Formula	Space group	Case	Method	Remark	Calculated min. direct gap [eV]
BaSrBi4O12	C2/m	-0.8% biaxial strain in the (001) plane	mBJ	-	2.568
GaSbO4	C2/m	-	optB88-vdW	-	1.365
Ag2YAsO4	P2/m	on the lattice of Na2YAsO4	HSE06	doubtful	1.558
Li2CaGeSe4	I-42m	-	GW (G0W0 from HSE06)	-	2.760